Simulation summary

BaRh<sub>2</sub>P<sub>4</sub> (barium rhodium phosphide) [No. 139] / r2SCAN meta-GGA / mean interband ε2 from 800 to 2500 nm: 19
ScHf<sub>3</sub>Al<sub>8</sub> intermetallic [No. 156] / r2SCAN meta-GGA / mean interband ε2 from 800 to 2500 nm: 44
Zr5Ge3Si [P63/mcm] / r2SCAN meta-GGA / mean interband ε2 from 800 to 2500 nm: 26
Ho3Cu4Sn4 [Immm] / r2SCAN meta-GGA / mean interband ε2 from 800 to 2500 nm: 21
Hf<sub>8</sub>Rh<sub>3</sub>Ag intermetallic [No. 123] / r2SCAN meta-GGA / mean interband ε2 from 800 to 2500 nm: 34
BaAg<sub>2</sub>AlS<sub>4</sub> (barium silver aluminum sulfide) [No. 23] / r2SCAN meta-GGA / mean interband ε2 from 800 to 2500 nm: 5.7
Ca2Au4ZnSn3 [P-4m2] / r2SCAN meta-GGA / mean interband ε2 from 800 to 2500 nm: 29
MgAg4Au [C2/m] / r2SCAN meta-GGA / mean interband ε2 from 800 to 2500 nm: 21
FeCu2Al7 [P4/mnc] / r2SCAN meta-GGA / mean interband ε2 from 800 to 2500 nm: 39
ZrNbCu<sub>2</sub>Sn<sub>4</sub> intermetallic [No. 99] / r2SCAN meta-GGA / mean interband ε2 from 800 to 2500 nm: 33
La4Ag2GaAl [R-3m] / r2SCAN meta-GGA / mean interband ε2 from 800 to 2500 nm: 41
Ti<sub>2</sub>Co<sub>3</sub>Ge (titanium cobalt germanide) [No. 194] / r2SCAN meta-GGA / mean interband ε2 from 800 to 2500 nm: 51
NbV<sub>4</sub>W<sub>5</sub> intermetallic [No. 123] / r2SCAN meta-GGA / mean interband ε2 from 800 to 2500 nm: 29
Bi2 Ir1 Mg6 [P-62m, no. 189] / r2SCAN meta-GGA / mean interband ε2 from 800 to 2500 nm: 17
Pd<sub>14</sub>AgSn intermetallic [No. 123] / r2SCAN meta-GGA / mean interband ε2 from 800 to 2500 nm: 53
Eu3BeO5 [Pnma] / r2SCAN meta-GGA / mean interband ε2 from 800 to 2500 nm: 1.6